HSE gives Pb$_2$LiCuS$_2$F$_2$ (P-4m2) (biaxially strained by -1.2% in the (001) plane) a calculated lowest direct band-gap energy E$_{dir}$ of 2.200 eV, a harmonic mean of the directional hole effective masses of 0.919 m₀, a strain energy per atom of 1.836 meV atom⁻¹ and an average in-plane stress (tensile positive) of -1.274 GPa.
GGA-PBEsol predicts that SrHgS$_2$O$_8$ (R-3) has a bulk modulus B of 61 GPa.
r²SCAN+D3(BJ) predicts that Hf$_3$ZrS$_2$Se$_6$ (P3m1) has a ΔH$_f$ of -1.64 eV per atom.
HSE gives MnFe$_4$Al$_3$ (P4/mmm) (-1% [001] uniaxial strain) a cell volume per atom of 14.3 Å^3/atom.
HSE predicts that YAgCuSn (F-43m) (at the lattice parameters of YAgCuPb) (remark: doubtful) has a ⟨v$_F$⟩ of 9.819 10⁵ m/s.
MACE-MPA-0 (machine-learned potential) gives Ca$_3$SO$_6$ (R-3) a single-crystal elastic constant C44 of 57.27 GPa, a Poisson's ratio from the Hill-averaged bulk and shear moduli of 0.291, an aggregate compressional wave velocity V$_P$ of 7.714 km/s, a transverse acoustic velocity v$_T$ in polycrystalline form of 4.185 km/s and an elastic Debye temperature θ$_D$ of 613.3 K.
r²SCAN+D3(BJ) gives C$_{14}$H$_{12}$O$_8$S$_4$ (P-1) (under an applied pressure of 3 GPa) (remark: doubtful) a CBM effective mass of 3.69 m₀.
PET-OMat-S (machine-learned potential) predicts that URuGa (P-62m) (+0.75% uniaxial strain along [0001]) has a strain energy per atom of 0.385 meV atom⁻¹ and an applied uniaxial stress (σ > 0 for tension) of 0.932 GPa.
optB88-vdW predicts that Ca$_2$ZnNSb (P2$_1$/m) (+1% equibiaxial strain in (100), other strain components zero) has a strain energy per atom of 1.800 meV atom⁻¹ and an average in-plane stress (tensile positive) of 1.269 GPa.
r²SCAN+D3(BJ) gives C$_8$H$_{10}$P$_2$ (P2$_1$/c) (remark: doubtful) a harmonic mean of the directional hole effective masses of 3.522 m₀.
r²SCAN gives Sn$_2$H$_4$O$_2$SSe (Pc) a CBM effective mass of 0.87 m₀.
OFR2 predicts that Mg2Cu3Ge (P63/mmc) has a ΔH$_f$ of -0.21 eV per atom.
BEEF-vdW gives NiO (I4/m) (at the lattice parameters of ZnO) a net magnetic moment μ of 1.00 μ_B/atom.
GGA-PBEsol gives BeZn5S5Se (P3m1) a cell volume per atom of 18.9 Å^3/atom.
PET-OMAD-S (machine-learned potential) gives MoS$_3$ (P6$_3$) a cell volume per atom of 19.3 Å^3/atom.
evGW0@r²SCAN predicts that Li$_2$CdGeS$_3$Te (Cm) has a calculated lowest direct band-gap energy E$_{dir}$ of 3.118 eV.